Calculated properties

According to DD-r2SCAN, a C-for-O substitution (C<sub>O</sub>) in monoclinic HfO<sub>2</sub> (O site, CN = 4 (Hf), d<sub>avg</sub> = 2.20 Å, M = 1 μB (q = -1), 0 μB (q = -2)) (remark: one charge is never the lowest (negative U)) has a transition level above valence band (-1/-2) of 3.52 eV and a transition level below conduction band (-1/-2) of 3.06 eV.

At the transition-state theory on rev-vdW-DF2//r2SCAN+rVV10 level, the reaction ZnEt* → Zn* + Et* (further dissociation; following ZnEt2 → ZnEt* + Et*; the grafted Zn is bonded to three Mo of the surface) on clean (110) surface of Mo (1.12 nm² slab cell) (remark: not checked against measurements) shows a log10 of the rate constant of crossing the barrier in s⁻¹ (100 °C) of 8.9, a log10 of the rate constant of crossing the barrier in s⁻¹ (200 °C) of 9.6, a log10 of the rate constant of crossing the barrier in s⁻¹ (300 °C) of 10.0 and a log10 of the rate constant of crossing the barrier in s⁻¹ (400 °C) of 10.4.

At the r2SCAN+rVV10 with HSE06 band edges level, interstitial As in trigonal Te (P3121) (with the pure elements as reservoirs) (remark: an unsure finite-size correction; a lower state may be missing; not checked against measurements) shows a formation energy with Fermi level in mid gap of 1.89 eV and a most stable charge with Fermi level in mid gap of 1 e.

At the r2SCAN+rVV10 level, a surface Co atom (bonded to 7 Si, and to C of the adsorbate; 0.5 Å below the adsorbate-free surface's top heavy atom) beside intact adsorbed CH2 on Si-terminated bare CoSi<sub>2</sub>(111) surface (outermost trilayer Si-Co-Si) (at a coverage of 0.91/nm²) shows a shortest bond length Co-Si of 2.26 Å, a longest bond length Co-Si of 2.39 Å and a bond length Co-C (to the adsorbate) of 2.08 Å.

At the PBEsol ΔSCF on HSE06 geometries level, a Si atom (bonded to 4 O at 1.60 to 1.65 Å; 4.8 Å into the amorphous SiO2 from the interface) in a stack of SiO<sub>2</sub>/Ge(001) (remark: atoms' shifts narrowly missed their lab check; one small model of the interface; the frozen core made Si's shifts 12% too large in test molecules) shows a core-level Si 2p binding-energy shift (relative to the mean line inside the amorphous SiO2) of -0.12 eV, an initial-state part of the Si 2p shift (relative to the mean line inside the amorphous SiO2) of -0.08 eV and a final-state (screening) part of the Si 2p shift (relative to the mean line inside the amorphous SiO2) of -0.04 eV.

According to optB88-vdW//r2SCAN+rVV10, the reaction [C5H7O2]* + HfCl4 → Cl* + [C5H7O2]HfCl3* at a full inhibitor layer of acetylacetone (enol) (bound by Hacac + OH* → C5H7O2* + H2O; 2.8 per nm²) on wurtzite CoO(0001) with 5.7 bridging OH per nm² (a model of native cobalt oxide) (lateral cell area: 1.40 nm²) (remark: not checked against measurements; other bonds change too; this method nearly closes the oxide's gap) has a reaction energy (from the separated reactants to the adsorbed products) of -2.59 eV.

At the PBEsol + Landauer transport level, Mn at the Σ5 [001] symmetric tilt grain boundary with (210) boundary plane in fcc Ir (sitting substitutionally on Ir positions, solute excess counted as 6.05 solute atoms per nm²) (remark: the same calculation in r2SCAN missed its lab check on pure metals' clean boundaries; what a magnetic solute adds depends strongly on the functional; may not be converged) shows a specific resistance added to the clean boundary's of 0.285 fΩ m², a specific resistance of 0.733 fΩ m², a mean electron reflection probability of 60.2 % and a Landauer conductance per area of 0.8215 ×10¹⁵ S/m².

At the r2SCAN+rVV10 level, the reaction GeH4(g) → GeH3* + H* (dissociative adsorption) at neighbouring atoms of two dimers in one row (bare Si and bare Si) on otherwise H-passivated Si(001)-2×1 surface (2.36 nm² slab cell) (remark: this method missed its lab check on barriers; the saddle may be that of another motion) shows an activation barrier (from the adsorbed state) of 0.02 eV, a transition-state energy (relative to the separated reactants) of -0.13 eV and a reverse barrier of 2.48 eV.

At the rev-vdW-DF2//r2SCAN+rVV10 level, the reaction Mo(PhEt)2 → Mo(PhEt)* + PhEt* (Mo(PhEt)2 = bis(ethylbenzene)molybdenum) on pristine (100) surface of TiN (lateral cell area: 1.16 nm²) (remark: not checked against measurements; a structure isn't fully relaxed) shows a reaction energy (from the separated reactants to the adsorbed products) of -1.91 eV.

According to r2SCAN+rVV10 with HSE06 band edges, a Bi-for-Mo substitution (Bi<sub>Mo</sub>) in 2H-MoS<sub>2</sub> (growth conditions chosen to minimise the dopant's formation energy, chemical potentials of -1.13 eV (Bi) and -2.97 eV (Mo) referenced to the elements) (remark: not converged with the cell's size; not checked against measurements) has a formation energy with Fermi level at valence band top (charge +1) of 4.95 eV.

According to scalar-relativistic Hartree-Fock, an isolated pair of neutral Ta and Tl atoms (lowest electronic state found, classical scattering by the repulsive part of the potential, by centre-of-mass energy) (remark: not checked against measurements) has a momentum-transfer cross section (at 100 eV) of 5.95 Å², a momentum-transfer cross section (at 300 eV) of 3.84 Å², a momentum-transfer cross section (at 1000 eV) of 2.26 Å² and a momentum-transfer cross section (at 3000 eV) of 1.32 Å².

At the r2SCAN level, a hydroxyl's O at interstitial H (charge +1) in amorphous In-Ga oxide (In:Ga = 1:1) (remark: such values missed their lab check; a learned potential made the glass; some sites include a lasting rearrangement of the glass) shows a size of the quadrupole coupling C_Q of ¹⁷O (mean over 16 sites) of 5.55 MHz, a size of the quadrupole coupling C_Q of ¹⁷O (lowest of 16 sites) of 3.45 MHz, a size of the quadrupole coupling C_Q of ¹⁷O (highest of 16 sites) of 6.82 MHz, a scatter (1σ) of the size of the quadrupole coupling C_Q of ¹⁷O (over 16 sites) of 0.88 MHz, a size of the quadrupole coupling C_Q of ¹⁷O (mean over the 3 sites where it's bonded to 2 In) of 5.71 MHz and a size of the quadrupole coupling C_Q of ¹⁷O (mean over the 5 sites where it's bonded to 2 In and 1 Ga) of 5.68 MHz.

At the r2SCAN-D4//ωB97X-D3(BJ) level, the gas-phase ion-pair formation e⁻ + GeCl3(OCH2CF3) → GeCl2(OCH2CF3)⁺ (rearranged) + Cl⁻ + e⁻ (remark: not checked against measurements) shows a thermochemical threshold energy at 0 K of 8.15 eV.

At the ωB97M-V/SMD//B3LYP-D4 level, the first transition state in the aqueous cleavage of the Si-O bond of Si(OH)3-OSiH3 (a cluster model of SiO2) by F⁻ (2 further explicit waters, etchant at 1 mol/L, associative path; at this point: Si-F forms) shows a Si-O Wiberg bond order (bond to the leaving group) of 0.61, an intrinsic atomic orbital charge on the central Si of 1.89 e, an intrinsic atomic orbital charge on the leaving O of -1.04 e and a Si-F Wiberg bond order (forming bond) of 0.26.

According to HSE06 on r2SCAN geometries, an In atom (neighbours O at 2.08, 2.11, 2.12, 2.19 and 2.19 Å; nearest metal Ga at 2.97 Å; 2.96 Å from the defect) at an O vacancy (charge +1; the missing O was bonded to 1 In and 2 Ga; nearest metals Ga at 1.8 Å, In at 1.9 Å, Ga at 2.9 Å, In at 3.0 Å and Zn at 3.3 Å) in amorphous In-Ga-Zn oxide (In:Ga:Zn = 4:2:3) (remark: not checked against measurements; a learned potential made the glass; this method's Ga and In couplings were 30 to 70% too small in two measured radicals; the isotropic part lacks core polarization; this form is never the stable one in HSE06) has an isotropic ¹¹⁵In hyperfine coupling of -41.2 MHz, a principal ¹¹⁵In hyperfine value (smallest in size) of -40.2 MHz, a principal ¹¹⁵In hyperfine value (middle in size) of -40.8 MHz and a principal ¹¹⁵In hyperfine value (largest in size) of -42.7 MHz.

According to r2SCAN+rVV10, (Ga, P) co-doped rutile TiO<sub>2</sub> with 1 Ga and 1 P on Ti sites in 8 formula units (lowest-energy arrangement identified, zero stress, space group Cm (No. 8)) (remark: not checked against measurements; functionals give different space groups) has an effective coordination number of P of 4.9, a largest displacement of P from its ideal site of 0.33 Å, a mean bond length of Ga of 1.981 Å, a shortest bond of Ga of 1.961 Å, an effective coordination number of Ga of 6 and a largest displacement of Ga from its ideal site of 0.08 Å.

According to r2SCAN+rVV10, a stack of amorphous HfO2 on monolayer WS2 (interface number 1) (remark: one small model of the interface; the same calculation in HSE06 missed its lab check) has a valence band offset (VBM of monolayer WS2 less that of amorphous HfO2) of 0.78 eV and a conduction band offset (CBM of amorphous HfO2 less that of monolayer WS2) of 1.93 eV.

At the HSE06 level, monoclinic (P21/c) ZrO2 with Si on 6.25% of the cation sites and Ti on 6.25% of the cation sites (stress-free, one quasi-random Zr28Si2Ti2O64 cell) (remark: not checked against measurements; the monoclinic phase is strongly distorted) shows a shortest edge of the pseudocubic cell of 5.105 Å, a middle edge of the pseudocubic cell of 5.111 Å and a longest edge of the pseudocubic cell of 5.337 Å.

At the LDA level, wz-AlN:Ca,Hf with 16.7% Ca and 16.7% Hf as percentages of all cation sites ((0001) epitaxial film, +3% biaxial strain, alloy modeled by one Al<sub>32</sub>Ca<sub>8</sub>Hf<sub>8</sub>N<sub>48</sub> SQS) (remark: the same calculation in r2SCAN+rVV10 missed its lab check) shows an electromechanical coupling kt² of 30.8 %.

At the rev-vdW-DF2//r2SCAN+rVV10 level, the reaction Hf(OiPr)4 → Hf(OiPr)3* + OiPr* (Hf(OiPr)4 = tetraisopropoxohafnium) on bare Ru(0001) (1.57 nm² cell) (remark: not checked against measurements) shows a reaction energy (from the separated reactants to the adsorbed products, with the surface annealed) of -2.68 eV.

According to scalar-relativistic MP2, an isolated pair of neutral Sc and Br atoms (lowest electronic state found, head-on collision, by centre-of-mass energy) (remark: not checked against measurements) has a distance of closest approach (at 3000 eV) of 0.3767 Å.

According to transition-state theory on ωB97M-V//PBE0-D3(BJ), the gas-phase reaction SnMe3Et → SnHMe3 + C2H4 (remark: not checked against measurements) has a log10 of the high-pressure rate constant in s⁻¹ (200 °C) of -23.9, a log10 of the high-pressure rate constant in s⁻¹ (300 °C) of -17.4 and a log10 of the high-pressure rate constant in s⁻¹ (400 °C) of -12.8.

At the r2SCAN+rVV10 level, a free-standing (010) film of 2 cation layers cut from antipolar orthorhombic (Pbca) Hf0.5Zr0.5O2 (indexed on a 10.0 × 5.2 × 5.1 Å cell, Hf and Zr in alternate planes, bare) (remark: not checked against measurements; the film left that phase as it relaxed, and what it became depends on the search) shows a mean bond length of O bound to 2 cations (at the face with the lower vacuum level) of 1.95 Å, a mean Bader charge of O bound to 2 cations (at the face with the lower vacuum level) of -1.21 e, a mean bond length of O bound to 4 cations (at the face with the lower vacuum level) of 2.19 Å and a mean Bader charge of O bound to 4 cations (at the face with the lower vacuum level) of -1.36 e.

According to LAK + Boltzmann transport with a constant mean free path, LiHg<sub>3</sub> (P6<sub>3</sub>/mmc) (r2SCAN-relaxed structure) (remark: not checked against measurements) has a transverse orbital magnetoresistance Δρ/ρ (averaged over three axes, with field times mean free path at 100 T nm) of 2.5 %, a transverse orbital magnetoresistance Δρ/ρ (averaged over three axes, with field times mean free path at 1000 T nm) of 53 %, a longitudinal orbital magnetoresistance Δρ/ρ (averaged over three axes, with field times mean free path at 100 T nm) of 1.1 % and a longitudinal orbital magnetoresistance Δρ/ρ (averaged over three axes, with field times mean free path at 1000 T nm) of 18 %.

According to B3LYP-D4/C-PCM, the aqueous SiH(GeH<sub>3</sub>)<sub>2</sub>-GeH<sub>3</sub> + HF reaction (Si–Ge cleavage, SiGe cluster model) (3 added explicit waters, c(etchant) = 1 mol/L, along the associative path) (remark: this method missed its lab check; ωB97M-V's barriers for Ge and SiGe are far above those from measured etch rates) has a Gibbs energy rise at 25 °C (between the two points that set ωB97M-V's barrier) of 124.2 kJ/mol.

According to B2GP-PLYP-D3(BJ)//ωB97X-D3(BJ), the gas-phase ion-pair formation e⁻ + LaH(OMe)2 → La(OMe)2⁺ + H⁻ + e⁻ (remark: not checked against measurements) has a thermochemical threshold energy at 0 K of 6.94 eV.

According to r2SCAN, Co_Ni at the (112) APB in NiAl (Pm-3m) (rigid-body shift (1/2)[11-1]) (remark: not checked against measurements) has a segregation energy (on the site nearest the fault plane, negative if bound) of 0.178 eV and a segregation energy (on the lowest site near the fault, negative if bound) of -0.013 eV.

According to r2SCAN-D4//ωB97X-D3(BJ), the gas-phase dissociative ionization e⁻ + Zn(acac)2 → Zn(acac) + acac⁺ (rearranged) + 2 e⁻ (acac: acetylacetonato) (remark: not checked against measurements) has a thermochemical threshold energy at 0 K of 12.62 eV.

At the ωB97X-D3(BJ) level, gaseous V(OH)2Cl3 shows a dipole moment of 0.85 D.

According to r2SCAN+rVV10//rev-vdW-DF2, CH2NH adsorbed on Al-terminated Al3Ta(110) (remark: the same calculation in rev-vdW-DF2 missed its lab check on binding energies) has a harmonic free energy of adsorption at 10 Pa (200 °C) of -0.32 eV, a harmonic free energy of adsorption at 10 Pa (300 °C) of -0.04 eV and a harmonic free energy of adsorption at 10 Pa (400 °C) of 0.23 eV.

At the HSE06 (relaxed in HSE06) level, substitutional F on the O site in amorphous In-Ga-O (In:Ga = 1:2) (O site originally coordinated by Ga (1.84 Å) and two In (2.11, 2.19 Å), E<sub>F</sub> at the CBM, referenced to ½F<sub>2</sub> and ½O<sub>2</sub>) (remark: a learned potential made the glass; not checked against measurements; one site in one model) shows a formation energy (charge +1) of -0.30 eV and a formation energy (charge -1) of 0.13 eV.

According to DD-PBE0 on HSE06 geometries, an Ag-for-Zn substitution (Ag<sub>Zn</sub>) in B4 ZnO (charge 0, spin 1/2, about C3v symmetry, nucleus: Zn with 4 O at 1.96 to 2.00 Å, 3.26 Å from the atom with the most spin, mean of 3 alike) (remark: the isotropic part lacks core polarization) has an isotropic ⁶⁷Zn hyperfine coupling a of -6.54 MHz and an axial ⁶⁷Zn hyperfine coupling b (A∥ = a + 2b) of -0.67 MHz.